FeCo2, (0001) slab, about 12 Å thick ({111} on the underlying cubic axes) by GGA-PBEsol => density of states within about 0.2 eV of the Fermi level 1.291 states/eV per atom, spin polarisation near the Fermi level -59.24 %, largest spin moment on one atom 2.368 μB
(0 0 1)-oriented B20 nickel monosilicide surface, 8.9 Å film by LDA => density of states within about 0.2 eV of the Fermi level 0.307 states/eV per atom
(10-10)-oriented delta′-niobium(III) nitride surface, 10.3 Å film by GGA-PBEsol => density of states within about 0.2 eV of the Fermi level 0.495 states/eV per atom
LiCrRu2 (space group Fm-3m) by r²SCAN => density of states within about 0.2 eV of the Fermi level 0.779 states/eV per atom, mean Fermi velocity 3.659 10⁵ m/s